Simulation summary

| Formula | System | Method | Remark | Result |
|---|---|---|---|---|
| amorphous HfO$_2$ with 6.7 OH/nm² | reaction Hf(NMe2)4 → HfC8H24N4(H)* (in which the surface's O-H bond parts, with what it took from the surface in brackets; Hf(NMe2)4 = tetrakis(dimethylamido)hafnium) at a full inhibitor layer of phenylphosphonic acid (bound by PhPO3H2 + OH* → PC6H5O3* + H* + H2O; 3.3 per nm²), 1.19 nm² supercell | optB88-vdW//r2SCAN+rVV10 | not checked against measurements; one patch of a glass that a learned potential made | ΔE$_{TS}$ (vs. separated reactants) 0.02 eV; activation barrier from the adsorbed state 1.31 eV; energy of the adsorbed products relative to the separated reactants -0.83 eV |
| Ru (0001), bare | reaction [C2H3O2]* + CoCp2 → C5H5* + [C2H3O2]Co(C5H5)* (CoCp2 = bis(cyclopentadienyl)cobalt) at a full inhibitor layer of acetic acid (bound by AcOH → C2H3O2* + ½ H2; 7.6 per nm²), 1.57 nm² supercell | rev-vdW-DF2//r2SCAN+rVV10 | not checked against measurements; from a constrained structure, not a true saddle | ΔE$_{TS}$ (vs. separated reactants) 5.23 eV; activation barrier from the adsorbed state 5.53 eV |